First-principles data

According to PBEsol, GeNiSi (F-43m) (-2% biaxial strain in the (001) plane) has a DOS within ~0.2 eV of EF of 0.322 states/eV per atom, a ⟨vF⟩ of 7.467 10⁵ m/s, a strain energy of 4.833 meV per atom and an avg. in-plane stress (+ = tension) of -2.934 GPa. According to LDA, IrMoO5 (Amm2, No. 38) ((001)-plane biaxial strain: +1.2%) has a DOS within ~0.2 eV of EF of 0.277 states/eV per atom, a strain energy of 6.880 meV per atom and an avg. in-plane stress (+ = tension) of 6.895 GPa. At the WC level, In2GaSb3 (P3m1, No. 156) (+4.5% (10-10) biaxial strain, out-of-plane dimension fixed) shows a DOS within ~0.2 eV of EF of 0.050 states/eV per atom. At the PBEsol level, Mn7Co (Cmmm) shows a DOS within ~0.2 eV of EF of 1.583 states/eV per atom, a spin polarisation in the vicinity of the Fermi level of 72.30 % and a largest atomic spin magnetic moment of 2.107 Bohr magnetons. According to LDA, CoFe3 (P4/mmm) (+1.5% biaxial strain in the (001) plane, other dimensions held) has a DOS within ~0.2 eV of EF of 0.762 states/eV per atom, a ⟨vF⟩ of 3.046 10⁵ m/s, a spin polarisation in the vicinity of the Fermi level of -5.25 % and a largest atomic spin magnetic moment of 2.480 Bohr magnetons. At the PBE+D3(BJ) level, TiSnSe4 (P-3m1, No. 164) (+1.5% (0001) biaxial strain, out-of-plane dimension fixed) (remark: doubtful) shows a DOS within ~0.2 eV of EF of 0.199 states/eV per atom. According to PBE, InP (P6_3/mmc, No. 194) has a DOS within ~0.2 eV of EF of 0.366 states/eV per atom, a ⟨vF⟩ of 6.510 10⁵ m/s and an E − EWZ of 298.9 meV per atom. According to PBEsol, ZrVW (Imma, No. 74) has a DOS within ~0.2 eV of EF of 1.196 states/eV per atom. At the PBE level, LuCo4Ni (P-6m2, No. 187) shows a DOS within ~0.2 eV of EF of 1.400 states/eV per atom, a spin polarisation in the vicinity of the Fermi level of -76.13 % and a largest atomic spin magnetic moment of 1.524 Bohr magnetons. According to r2SCAN, GeGa2Te4 (I-4m2, No. 119) has a DOS within ~0.2 eV of EF of 0.532 states/eV per atom. According to PBE, WGe (P-6m2, No. 187) has a DOS within ~0.2 eV of EF of 0.296 states/eV per atom and a ⟨vF⟩ of 4.813 10⁵ m/s. According to revPBE, MoCoSi (F-43m, No. 216) ((001)-plane biaxial strain: -3%) has a DOS within ~0.2 eV of EF of 1.226 states/eV per atom, a ⟨vF⟩ of 1.956 10⁵ m/s, a spin polarisation in the vicinity of the Fermi level of 43.22 % and a largest atomic spin magnetic moment of 0.307 Bohr magnetons.